Na2GeMoN4 (I-4) by HSE06 -> calculated lowest direct band-gap energy E_dir 3.178 eV, harmonic average of the effective mass of holes over crystal directions 2.043 m_0, Voigt–Reuss–Hill shear modulus 44.79 GPa, VRH-averaged elastic modulus E 113.4 GPa, second-order elastic constant C11 147.0 GPa, second-order elastic constant C12 33.93 GPa
CdMnSi (P4/nmm) by PBEsol (remark: not the ground state) -> B0 119 GPa
Pt2Te3 (R-3m) by r2SCAN-L -> near-Fermi-level density of states (DOS, window half-width ≈ 0.2 eV) 0.276 states/eV per atom
WRu6Al5 (Cmmm) by r²SCAN -> ΘD (elastic) 513.5 K